Computed values

| compound | space group | case | theory | remark | result |
|---|---|---|---|---|---|
| the aqueous conversion of [Co(C6H15NO3)(H2O)2]²⁺ (distorted octahedral, quartet, ligand bound by 3 alcohol OH and 1 amine N, protonated at coordinated alcohol O ×3) to [Co(C6H15NO3)(H2O)3]²⁺ (octahedral, quartet, ligand bound by 2 alcohol OH and 1 amine N, protonated at alcohol O and coordinated alcohol O ×2) | - | balanced by liquid water; ligand, in any protonation state: triethanolamine | LC-ωPBE-D3(BJ)/SMD//B3LYP-D4 with no outer waters | not checked against measurements | standard Gibbs energy change at 25 °C 16.5 kJ/mol |
| monoclinic zirconium dioxide | P21/c | vanadium incorporated on the Zr sublattice, charge +2, spin 1/2, about C1 symmetry, nucleus: Zr with 7 O at 2.03 to 2.23 Å, 2.22 Å from the atom with the most spin | DD-PBE0 on HSE06 geometries | hardly checked against measurements for such a metal; a lower, rearranged state exists; the isotropic part is numerically unsure by about 3 MHz; the isotropic part lacks core polarization | ⁹¹Zr isotropic hyperfine coupling constant 8.59 MHz |
| α-quartz germania | P3121 | complex of P incorporated on the Ge sublattice and Y incorporated on the Ge sublattice (P_Ge–Y_Ge), charge +1, spin 1/2, about C1 symmetry, nucleus: Ge with 4 O at 1.73 to 1.81 Å, 1.81 Å from the atom with the most spin | PBEsol on HSE06 geometries | a lower, rearranged state exists | ⁷³Ge quadrupolar coupling constant -14.1 MHz; Voronoi atomic spin population ρ -0.008 electrons |
| hydroxylated (0001)-oriented α-Al2O3 slab with 5.1 singly coordinated and 5.1 bridging OH groups per nm² | - | surface Al atom (bonded to 3 O, and to Cl of the adsorbate; 1.7 Å below the adsorbate-free surface's top heavy atom) beside reacted SiH2Cl2 (split into ClH3OSi (with OH from the slab, with no bond to the surface) and Cl (on Al)), coverage 0.73 × 10¹⁴ cm⁻² | HSE06 ΔSCF on r2SCAN+rVV10 geometries | its lab check passed, but had no case like this; its calibration, in a metal, may not carry over; other products may be lower | Al 2p3/2 binding energy (referenced to the vacuum level of the adsorbate-free surface, calibrated to one measured line) 79.84 eV |
| RhO2(ads) → RhO(ads) + O(ads) on the Rh(100) surface | - | - | RPBE//rev-vdW-DF2 | this method puts whole depositions too far uphill | ΔE of reaction with adsorbates at infinite separation 0.12 eV |
| a single Os adatom on Au(111) | - | - | r2SCAN+rVV10 | - | shortest interatomic distance to Au at the top of the lowest hopping barrier 2.54 Å; z_TS − z_top(clean) for the lowest-barrier hop 1.74 Å; Bader charge at the transition state of the lowest-barrier hop 0.30 e; unsigned Hirshfeld spin moment of the adatom in the transition state for the easiest hop 3.00 μ_B |
| 4H-silicon carbide | P63mc | complex of P incorporated on the C sublattice and Ti incorporated on the Si sublattice (P_C–Ti_Si), 4H polytype, charge 0, spin 1/2, on the quasi-cubic site of C and the quasi-cubic site of Si, about Cs symmetry, nucleus: C with 3 Si at 1.83 to 1.84 Å and 1 Ti at 2.04 Å, 2.04 Å from the atom with the most spin, mean of 2 alike | r2SCAN on HSE06 geometries | not fully relaxed; in a test radical the isotropic part was over 25% off the all-electron value | ¹³C Fermi contact term a -4.27 MHz; b(¹³C) (where A∥ = a + 2b) 2.47 MHz |
| aluminum nitride (AlN) | P63mc | (10-10) cleavage through a layer of substitutional Sn on Al sites, hexagonal wurtzite, tin sheet concentration 1.62 atoms per nm² or 1 for every 4 primitive 2D cells, uncharged cell, split between atomic planes spaced 1.79 Å, each surface exposing both Al and N | r2SCAN+rVV10 on r2SCAN geometries | not checked against measurements | change in work of separation per Sn solute atom vs. the undoped crystal, without surface relaxation -2.97 eV; peak cohesive stress in unrelaxed cleavage, approximated by the stress at r2SCAN's peak-stress opening 39.9 GPa; relative shift of the maximum traction from the pure-crystal value, estimated at the opening of maximum traction in r2SCAN -11.9 % |
| adsorbate-free Co (0001) facet | - | intact adsorbed SiH2I2, coverage 1.19 × 10¹⁴ cm⁻² | r2SCAN on r2SCAN+rVV10 geometries | at best metastable, as a reacted form is lower | adsorbate-modified work function 3.60 eV |
| the reaction SiH2I2* → SiHI2* + H* on Si-terminated CoSi2(111) precovered with 1.8 PF3 per nm² | - | 1.12 nm² cell | optB88-vdW//rev-vdW-DF2 | not checked against measurements | ΔE of reaction with adsorbates at infinite separation -0.79 eV |
| amorphous indium-zinc oxide (1:5 In:Zn) | - | Zn atom (bonded to 5 O; to 4 O without the defect; 2.76 Å from the defect) at interstitial H (charge -1; as a hydroxyl; nearest metals Zn at 2.0 Å, Zn at 2.3 Å, Zn at 2.5 Å, Zn at 2.5 Å and Zn at 2.8 Å) | LAK on r2SCAN geometries | such values missed their lab check; a learned potential made the glass; it may ionize in a larger cell; metals trap two of the electrons, and in HSE06 such forms are almost never as stable as charge +1 | ⁶⁷Zn quadrupolar coupling constant C_Q 17.3 MHz |
| gas-phase abstraction Cu(P(CH3)3)Cp + OH → Cu(P(CH2)(CH3)2)Cp + H2O | - | - | ωB97X-D3(BJ) | - | q_Cu (Hirshfeld, product 1) 0.28 e; r_O–H (new bond in product 2) 0.96 Å; Mayer's bond order for the new oxygen-hydrogen bond in the second-listed product 1.00; Hirshfeld charge at the O center of the second product -0.33 e |
| Zn/Mo co-substituted ZrO2 (monoclinic, P21/c) with cation fractions of 6.25% and 6.25%, respectively | - | relaxed lattice parameters and positions (zero stress), one Zr28Zn2Mo2O64 SQS, no configurational averaging | r2SCAN+rVV10 | not checked against measurements | Hill bulk modulus, B_H 153 GPa; arithmetic mean of the Voigt and Reuss shear moduli 83 GPa |
| near-interface H interstitial at HfO2 on GaN(0001) | - | N-face (000-1) GaN/HfO2 interface 2, 0.1 Å on the GaN side, bonded to 1 N in charge state +1, to 2 Hf in charge state -1 | HSE06 | one site in one model; this method missed its lab check | trap energy E_T − E_V for the +1/-1 transition, with respect to the GaN valence band 2.92 eV; E_C − E_t (+1/-1, GaN) 0.30 eV; E(+1/-1) − E_V, with E_V of amorphous HfO2 3.60 eV; separation between the amorphous HfO2 conduction-band edge and the +1/-1 trap level, E_C − E_t 1.95 eV |
| silicon carbodiimide nitride (Si2CN4) | Aea2 | Li incorporated on the Si sublattice (Li_Si) | DD-RSH-CAM | - | full width at half maximum of the emission band at 300 K for electron capture at charge -2 0.73 eV |
| low-density amorphous structure of InGaZnO4 at 5.24 grams per cubic centimetre | - | O atom (of a hydroxyl; neighbours Zn at 2.11 Å (which has 4 O), In at 2.28 Å (6 O), In at 2.37 Å (6 O); H at 0.975 Å; 0.97 Å from the defect) at interstitial H (charge +1; as a hydroxyl; nearest metals Zn at 2.5 Å, Zn at 2.5 Å, In at 2.8 Å, In at 2.8 Å and Ga at 2.9 Å), 1 eV smearing, energy calibration from the experimental ZnO peak position | LAK with a full core hole on r2SCAN geometries | not checked against measurements; a learned potential made the glass; includes a lasting rearrangement of the glass | peak absorption cross section at the oxygen K edge (1st peak out of 2) 1.33 Mb; maximum cross-section σ_max of O K-edge absorption peak 2 of 2 0.88 Mb |